1. bare W(110), surface W atom (bonded to 10 W, and to 3 C of the adsorbate; level with the adsorbate-free surface's top heavy atom) beside intact adsorbed PhSH, coverage 0.88 per nm²: r2SCAN on r2SCAN+rVV10 geometries (remark: at best metastable, as a reacted form is lower) W Bader charge (ground state) 0.34 e, Bader charge on W in the core-hole state, including the charge of the hole -0.26 e